r²SCAN gives tetragonal MnCr$_2$V$_3$ (P4/mmm) a colour CIELAB (L*) of 77, a colour CIELAB (a*) of 1, a colour CIELAB (b*) of -4 and a colour CIELAB (C*) of 4.
r2SCAN+rVV10 predicts that triclinic TiCsSeS$_2$ (P$\bar{1}$) has a volume of 30 Å³ per atom.